Calculated properties

We ran r2SCAN ΔSCF on r2SCAN+rVV10 geometries on an N atom (in C8H25N4Sn; bonded to 2 C and Sn; accepting an H bond from O) of reacted Sn(NMe2)4 (turned into C8H25N4Sn (with H from the slab, on Hf and O)) on amorphous HfO₂ with 6.7 OH groups/nm² (coverage 0.84 per nm²) (remark: its lab check passed, but had no case like this; one small patch, and a learned potential made the glass; other products may be lower) and found that its N 1s BE (vs. E_vac of the adsorbate-free surface, one-point calibration to experiment) is 402.82 eV.

We ran PBE0-D3(BJ) on the gas-phase reaction Co(CO)2(NO)(NMe3) → Co(CO)2(NO) + NMe3 (remark: this method missed its lab check) and found that its enthalpy of bond dissociation at 298 K is 105.8 kJ mol⁻¹ and its entropy of reaction at 298 K and 1 bar is 175 J/(mol K).

When Mg replacing Si in the Mo(110) / a-SiO₂ / Mo(110) stack with 1.8 O atoms per nm² in excess (3.2 Å from the electrode's outer plane at interface 1, in the amorphous SiO2, at a site bonded to 4 O, 8.9×10¹³ per cm²) is calculated with HSE06 hybrid DFT (remark: one site in one model; includes another atom's leaving its site; includes a wider rearrangement of the stack; only its sign was checked against measurements), the change in n-type Schottky barrier height, ΔSBH_n (positive with rising EWF) is -0.11 eV.

We ran HSE06-D3//r2SCAN+rVV10 on NEt3 adsorbed on bare monoclinic WO3(001) (coverage 0.92 per nm², intact) and found that its E_slab+ads − E_slab − E_ads,free is -0.96 eV.

We ran HSE06 hybrid DFT on iron substituting for silicon in β-Si₃N₄ (net spin 5 μB at charge -1 and 4 μB at charge -2) (remark: such energies were too low in their lab check) and found that its Eem^vert (e⁻ capture, initial q = -1) is 1.48 eV, its E_opt (vertical), electron photoionization to the conduction band from charge -2 is 2.69 eV, its vertical PL energy, valence band hole captured by the defect at q = -2 is 3.08 eV and its vertical optical ionization energy, hole to the valence band, initial charge state -1 is 4.28 eV.

When a C atom (in C4H10AlO; bonded to 3 H and Al, and to Al of the surface) of reacted AlMe2(OiPr) (split into C4H10AlO (on Al and O) and CH3 (on Al)) on clean (0001)-oriented α-Al₂O₃ surface (coverage 0.73 per nm²) is calculated with r2SCAN+rVV10 (remark: other products may be lower), the shortest C–H bond length is 1.09 angstrom, the longest C-H bond distance is 1.12 angstrom, the d(C–Al) is 2.11 angstrom, the C–Al bond length to the surface is 2.25 angstrom and the height relative to the topmost heavy atom of the surface before adsorption is 2.3 angstrom.

When CH₃C(C)O* → CH₂C(C)O* + H* on Mo(110) is calculated with r2SCAN+rVV10//rev-vdW-DF2 (remark: the same calculation in rev-vdW-DF2 missed its lab check), the Ea from the adsorbed reactant is 0.56 eV.

We ran GGA-PBEsol on P on Si's site in B20 CoSi (space group P213) (remark: not checked against measurements) and found that its relaxation volume is -0.8 Å^3, its rate of change of formation energy with (001) in-plane biaxial tensile strain is 15 meV/% and its strain derivative of the defect formation energy under uniaxial tension along [100] is 5 meV/%.